formula  symmetry  case  theory  calculated E_g [eV]
LiAlSi  F-43m  pressure: 10 GPa  PBEsol  0.00